Computed values

compound & symmetry & system & theory & remark & result \\
\hline
In$_3$Se$_2$S & Cm, monoclinic & two-dimensional crystal, 2 layers & rev-vdW-DF2 & - & CBM depth below vacuum 4.78 eV \\
InGaSeS & - & sheet & r2SCAN & doubtful & CBM depth below vacuum 4.24 eV \\
Nb$_2$WMo$_2$ & C2/m, monoclinic & (100) surface plane, 6.5 Å film & PBEsol & - & density of states within about 0.2 eV of the Fermi energy 1.005 states/eV per atom \\
CdMg3Zn2Se6 & P3m1 & - & vdW-DF-cx & - & effective mass of electrons 0.14 m₀ \\
BiSbI$_6$ & R3, rhombohedral & two-dimensional crystal, 2 layers & PBE+D3(BJ) & - & valence band maximum below the vacuum level 6.14 eV \\
alpha-sodium aluminate & R$\bar{3}$m, rhombohedral & - & MACE-MPA-0 (machine-learned potential) & - & volume 9.8 Å³/atom \\
MgFeF$_4$ & Cmmm, orthorhombic & - & r2SCAN & - & largest local spin magnetic moment μ$_{spin}$ 3.731 μB \\
W$_5$Mo & Cmmm, orthorhombic & (010) surface plane, 9.0 Å film & PBEsol & - & electron work function 4.94 eV \\